Simulation summary

(0001)-oriented wurtzite Al0.67Sc0.33N between short-circuited titanium-terminated TiN(111) electrodes, 8 cation planes thick, ordered alloy with zigzag chains of the rarer cation, rock-salt TiN strained to fit the film, abrupt single-domain model, with 1 N added for each outermost cation at its top interface, polarized toward the top interface by LDA on r²SCAN+rVV10 geometries (remark: not checked against measurements; the electrode is strained by up to 5.6%) → out-of-plane internal field E_int in the film (positive if parallel to the polarization) 7.1 MV/cm
short-circuited Pt(001)/BaTiO3(001)/Pt(001) capacitor with a tetragonal P4mm film, 17 cation planes thick, ending in BaO, fcc Pt strained to fit the film, abrupt single-domain model by RPBE on r²SCAN+rVV10 geometries (remark: not checked against measurements) → out-of-plane internal field E_int in the film (positive if parallel to the polarization) 1.2 MV/cm
WN/o-Hf0.5Zr0.5O2/WN stack in short circuit ((001)-oriented Pca2_1 film, W-terminated (0001) electrodes), t_FE = 8 cation layers, ordered alloy, WN (NiAs type) strained to match the FE, single domain, abrupt electrode/FE interfaces, P = 0 for cubic fluorite by TASK on r²SCAN+rVV10 geometries (remark: not checked against measurements; the electrode is strained by up to 7.2%) → out-of-plane internal field E_int in the film (positive if parallel to the polarization) -0.3 MV/cm
short-circuited W(110)/Hf0.5Zr0.5O2(001)/W(110) capacitor with a polar Pca2_1 film, 8 cation planes thick, ordered alloy, bcc W strained to fit the film, abrupt single-domain model, polarization counted from cubic fluorite, with 1 O removed for each outermost cation at its top interface, polarized away from the top interface by r²SCAN+rVV10 (remark: not checked against measurements) → out-of-plane internal field E_int in the film (positive if parallel to the polarization) 2.3 MV/cm
short-circuited Ru(0001)/Hf0.5Zr0.5O2(111)/Ru(0001) capacitor with a polar Pca2_1 film, 6 cation planes thick, ordered alloy, hcp Ru strained to fit the film, abrupt single-domain model, polarization counted from cubic fluorite, with Ta in place of all the outermost cations and 1/2 O added for each outermost cation at its top interface, polarized away from the top interface by PBEsol on r²SCAN+rVV10 geometries (remark: not checked against measurements) → out-of-plane internal field E_int in the film (positive if parallel to the polarization) 5.1 MV/cm
WZ GaN(0001) between (0001)-oriented ruthenium plates with no voltage across them, 8 cation planes thick, hcp Ru strained to fit the film, abrupt single-domain model by LDA on r²SCAN+rVV10 geometries (remark: not checked against measurements) → out-of-plane internal field E_int in the film (positive if parallel to the polarization) 2.9 MV/cm
a shorted capacitor of tetragonal (P4mm) PbTiO3 (001) between Pt(001) electrodes, 17 cation planes thick, ending in PbO, at -3% biaxial strain, fcc Pt strained to fit the film, abrupt single-domain model by RPBE on r²SCAN+rVV10 geometries (remark: not checked against measurements) → out-of-plane internal field E_int in the film (positive if parallel to the polarization) -2.1 MV/cm
short-circuited CoSi2/o-Hf0.5Zr0.5O2/CoSi2 heterostructure (polar Pca2_1 phase, Si-terminated electrodes, all layers (001)-oriented), 16-cation-layer single-domain film, chemically ordered alloy, fluorite-type CoSi2 electrodes strained to match it, atomically abrupt interfaces, cubic fluorite as the polarization reference by RPBE on r²SCAN+rVV10 geometries (remark: not checked against measurements; the electrode is strained by up to 5.1%) → out-of-plane internal field E_int in the film (positive if parallel to the polarization) -0.1 MV/cm